Computed values

| Compound | Space group | System | observed | Functional | Remark | Result |
|---|---|---|---|---|---|---|
| GaAl2P2As | P1 | point defect Ga_Al⁰ (site 2 of 4), supercell size: 24 atoms, reference: pure elements | - | MACE-MPA-0 (machine-learned potential) | - | formation enthalpy 0.34 eV |
| InGa3S4 | P3m1 | point defect As_S (site 2 of 4), substitution level 1/16 | - | r²SCAN+rVV10 | doubtful: the moment doesn't fit the electron count, so bands are partly filled on this k-mesh | net spin magnetisation per cell 0.803 μB; maximum local spin moment 0.136 μB |
| Fe3Sn | Fm-3m | point defect As_Sn, substitution level 1/8 | - | PET-OMat-S (machine-learned potential) | - | substitution energy E_sub -0.65 eV |
| ZrPtGe | F-43m | point defect Ta_Zr, substitution level 1/8 | - | DFT-PBE | doubtful: it includes the strain energy of another functional's geometry | substitution energy E_sub 2.31 eV |
| HfZrS4 | P-3m1 | point defect O_i⁰, supercell size: 36 atoms, reference: pure elements | - | PBE+D3(BJ) | - | formation enthalpy -0.94 eV |
| ZrTiGe2Si2(100) surface | C2 | 8.8 Å thick film | - | DFT-PBE | - | WF 4.05 eV |
| RbAsF6 | R-3 | - | - | DFT-PBEsol | - | calculated largest Eg near the Fermi energy 5.424 eV; calculated energy of the lowest unoccupied state relative to the highest occupied state 5.424 eV |
| w-BN(10-10) surface | P6_3mc | 11.0 Å thick film | - | DFT-r2SCAN | doubtful: it includes the strain energy of another functional's geometry | surface formation energy 2.16 J m-2 |
| GeS2 | P4_2/nmc | 2D slab, layer count 1 | - | PBEsol+D3 | - | ionization potential (IP) 5.60 eV |
| ScAlN2(11-20) surface | P3m1 | 10.0 Å thick film | - | DFT-HSE06 | - | calculated minimum vertical band gap 3.251 eV |
| Sr3As4(010) surface | Fdd2 | 8.9 Å thick film | - | HSE06@PBE | - | calculated minimum vertical band gap 1.342 eV |
| TiO2 | Pnma | (010) surface, 7.5 Å film | TiO2 (phase not stated): electron affinity 3.9 eV | DFT-PBEsol | - | CBM depth below vacuum 4.56 eV |